Simulation summary

HSE06 ΔSCF on r2SCAN+rVV10 geometries predicts that a surface Hf atom (bonded to 6 O, and to O of the adsorbate; 1.1 Å below the adsorbate-free surface's top heavy atom) beside intact adsorbed hexafluoroacetylacetone (enol) on bare monoclinic HfO2(001) (coverage 0.95 per nm²) (remark: its lab check passed, but had no case like this; the surface is metastable, as it has a lower form; its calibration, in a metal, may not carry over; at best metastable, as a reacted form is lower; a bond of the surface opens; less sure for a transition metal in a compound) has a core-level Hf 4f7/2 binding energy (from the vacuum level of the adsorbate-free surface, calibrated to one measured line) of 22.26 eV.